First-principles data

hexagonal La2O3, substitutional tin impurity at the lanthanum site, charge -2, spin 1/2, about C1 symmetry by HSE06 (remark: this charge is never the stable one) → total net spin on lanthanum atoms 0.18 electrons, total net spin on oxygen atoms 0.41 electrons, total net spin on tin atoms 0.41 electrons